Computed values

| Formula | Space group | System | Theory | Remark | Result |
|---|---|---|---|---|---|
| diamond cubic Si | Fd-3m, cubic | Mn interstitial, lowest-energy state along the hop path | HSE06 | the same calculation in r2SCAN missed its lab check | relaxation volume ΔV_rel of the +1 charge state, Fermi energy at the valence band edge 7.3 Å3; defect relaxation volume in charge state +1 at E_F = E_CBM 4.4 Å3 |
| gas-phase dissociative electron attachment e⁻ + SnH2(OMe)2 → SnH(OMe)2⁻ + H | - | - | PBE0-D3(BJ)//ωB97X-D3(BJ) | not checked against measurements | thermochemical threshold at 0 K 0.45 eV |
| beta-Si3N4 | - | Cr substitutional on Si, ground-state structure at each charge state q | HSE06 | the supercell may bias an open shell's anisotropy; not checked against measurements | variation in defect formation energy with Fermi level at the top of the valence band, charge state -2, isotropic volume change of -1.5% 274 meV; variation in defect formation energy with Fermi level at the top of the valence band, charge state -2, isotropic volume change of +1.5% -275 meV; formation enthalpy change of the defect in charge state -2 with -2% equibiaxial strain in the (001) plane, Fermi energy at the valence-band edge 452 meV; formation enthalpy change of the defect in charge state -2 with +2% equibiaxial strain in the (001) plane, Fermi energy at the valence-band edge -553 meV; strain-induced shift in formation energy for the lowest-energy defect orientation, uniaxial stress along [100], -1% strain, q = -2, E_F = E_VBM 0 meV; strain-induced shift in formation energy for the lowest-energy defect orientation, uniaxial stress along [100], +1% strain, q = -2, E_F = E_VBM -120 meV |
| acetylacetone (Hacac) adsorbed on the Rh(111) surface | - | Hacac: acetylacetone (enol) | rev-vdW-DF2 | - | ΔZPE_ads -0.01 eV; net adsorbate charge (Bader partitioning of the electron density) -0.40 e; work function change upon adsorption at one adsorbate per 1.01 nm² -0.85 eV; harmonic ν_max of the adsorbate 3035 cm^-1 |